| Crystal | Space group | Theory | Result |
|---|---|---|---|
| ordered TiTe0.75Se0.25 | #5 | PET-OMat-S (machine-learned potential) | energy of formation -0.72 eV/atom |
| Nb2O2I3Br | #1 | r²SCAN+D3(BJ) | volume 26.2 Å³/atom |
| TaGaB | #11 | r2SCAN meta-GGA | density of states within about 0.4 eV of the Fermi level 0.318 states/eV per atom; highest zone-centre vibration of the computed cell 867.5 cm⁻¹ |
| Na2SnH6 | Fm-3m | MGGAC | hole mass (harmonic mean over directions) 0.719 m_e |